DFT results

Q: What does DFT-r2SCAN give for a neutral Cu-on-Ag antisite defect (site 4 of 4) in Ag8Cu in P-3m1 (36-atom cell)?
A: The mean outward displacement of first-shell atoms from the defect site is -0.034 Å and the maximum host-atom displacement Δr_max is 0.087 Å.